Computed values

At the r2SCAN ΔSCF on r2SCAN+rVV10 geometries level, a Cl atom (bonded to Hf of the surface; accepting an H bond from O) of reacted AlCl3 (split into AlCl2 (on Hf and O) and Cl (on Hf)) on hydroxylated monoclinic HfO2(001) surface (7.6 bridging OH/nm²) (coverage 0.95 per nm²) (remark: not checked against measurements; other products may be lower) shows a Cl 2p3/2 binding energy shift relative to Cl bonded to Al in gas-phase AlCl3 of -3.77 eV, a Cl 2p3/2 BE shift, initial-state part (reference: Cl bonded to Al in gas-phase AlCl3) of -2.13 eV and a final-state relaxation contribution to the Cl 2p3/2 chemical shift from chlorine bonded to aluminum in the free AlCl3 molecule of -1.64 eV.
According to HSE06 ΔSCF on r2SCAN+rVV10 geometries, a Cl atom (in ClOV; bonded to V) of the adsorbed product of the step O-VOCl2* + H → O-VOCl* + HCl (earlier: VOCl3 binds at O-H and loses Cl as HCl) on α-cristobalite SiO2(101) with 4.9 single silanols per nm² (coverage 0.61 per nm²) (remark: not checked against measurements; the product may have lower forms) has a Cl 2p3/2 binding energy shift relative to Cl bonded to V in gas-phase VOCl3 of -1.76 eV.
According to PBEsol ΔSCF on r2SCAN+rVV10 geometries, a Cl atom (bonded to Zr; 3.9 Å above the adsorbate-free surface's top heavy atom) of intact adsorbed ZrCl4 on clean amorphous Al2O3 surface (coverage 0.90 per nm²) (remark: not checked against measurements; one small patch, and a learned potential made the glass; at best metastable, as a reacted form is lower) has a Cl 2p3/2 binding energy shift relative to Cl bonded to Zr in gas-phase ZrCl4 of -1.86 eV.
According to PBEsol ΔSCF on r2SCAN+rVV10 geometries, a Cl atom (in Cl3Ti; bonded to Ti, and to Si of the surface; one of 2 alike) of reacted TiCl4 (split into Cl3Ti (on Ge and Si) and Cl (on Si)) on bare Si0.5Ge0.5(100), with buckled dimers (p(2×2)) (coverage 0.82 per nm²) (remark: not checked against measurements; one random arrangement of the alloy; other products may be lower) has a Cl 2p3/2 binding energy shift relative to Cl bonded to Ti in gas-phase TiCl4 of -1.56 eV.